interstitial hydrogen near the interface of nitridated SiO<sub>2</sub> on 4H-polytype SiC(11-20), 2.3 Å from interface 1 in a-SiO<sub>2</sub>, bonded to 1 N for q = +1 and to 1 Si for q = -1
functional: HSE06
remark: one site in one model; its depth differs with its charge; this method missed its lab check
effective correlation energy U (charge 0): -2.46 eV

silicon on the gallium site near the interface of SiO<sub>2</sub> on polar-face GaN, 3.3 Å into GaN from interface 1, Ga-polarity (0001) face of GaN touching SiO<sub>2</sub>, 4 bonds to N
functional: HSE06
remark: one site in one model; this method missed its lab check
effective correlation energy U (charge 0): 0.66 eV

C interstitial near the amorphous HfO<sub>2</sub>/amorphous InGaZn<sub>4</sub>O<sub>7</sub> interface, 0.4 Å into amorphous HfO<sub>2</sub> from interface 2, bonded to 3 O at charge +4 and to 2 O + 1 Zn at charge +2
functional: r2SCAN
remark: one site in one model; not converged with the cell's size; its depth differs with its charge; the same calculation in HSE06 missed its lab check
effective correlation energy U (charge +3): -1.89 eV

gallium vacancy near the heterointerface of pseudomorphic Al<sub>0.5</sub>Ga<sub>0.5</sub>N grown on GaN(0001), Al<sub>0.5</sub>Ga<sub>0.5</sub>N side of interface 2, which is the N-polar (000-1) face of GaN, 1.0 Å in, 4 N nearest neighbours
functional: r2SCAN
remark: one site in one model; the same calculation in HSE06 missed its lab check
effective correlation energy U (charge -1): 0.45 eV
effective correlation energy U (charge -2): 0.33 eV